Simulation summary

A pair made of a substitutional Mg impurity at the Hf site and a substitutional W impurity at the Hf site in m-hafnium oxide (charge -1, spin 1/2, about C1 symmetry, nucleus: Hf with 7 O at 2.04 to 2.23 Å, 3.42 Å from the atom with the most spin) was studied in r2SCAN on HSE06 geometries, where its net spin on the atom (in its Voronoi cell) equals 0.005 electrons.
Within DD-PBE0 on HSE06 geometries, interstitial Si in 3C-SiC (F-43m) (3C polytype, charge +2, spin 1, about C3v symmetry, nucleus: Si with 4 C at 1.83 Å and 6 Si at 2.38 to 2.40 Å, part of the defect and with the most spin) (remark: the ground state is unsure; the cell is far too small for this state) is found to have a net spin on the atom (in its Voronoi cell) of 0.057 electrons.